Calculated properties

r²SCAN gives substitutional Zn on the Cu site (ZnCu) in orthorhombic SrLaCuTe3 [Cmcm] (1 of 6 replaced) a substitution energy of 0.44 eV.
HSE06 gives La substituting for Ba in BaMgAu2Al2 [P-3m1] (1 in 9) (remark: doubtful) a substitution energy of -0.28 eV.
SevenNet-l3i5+D3(BJ) (machine-learned potential) gives substitutional Se on the B site (SeB) in tetragonal CuBS2 [I-42d] (1 of 10 replaced) (remark: doubtful) a substitution energy of 2.62 eV.
r²SCAN+D3(BJ)-ATM predicts that substitutional vanadium on the Ti site in tetragonal Li2Ag2TiS4 [I-42m] (1 of 4 replaced) has a substitution energy of 1.87 eV.
PET-OMat-S (machine-learned potential) gives Nb substituting for Zr in ZrTiSe4 [P2/m] (1 in 4) (remark: doubtful: it includes the strain energy of another functional's geometry) a substitution energy of 1.67 eV.
PET-OMat-S (machine-learned potential) predicts that substitutional Zn on the Ga site (ZnGa) (9-fold site) in hexagonal YPd6Ga4 [P-6m2] (1 of 12 replaced) has a substitution energy of 0.55 eV.
WC predicts that substitutional La on the Ti site (LaTi) in ilmenite-type nickel titanate (1 of 8 replaced) (remark: not the ground state; doubtful: it includes the strain energy of another functional's geometry) has a substitution energy of 1.86 eV.
r²SCAN gives substitutional Bi on the Ge site (BiGe) in tetragonal Ti3Ge [I4/mmm] (1 of 9 replaced) a substitution energy of 1.45 eV.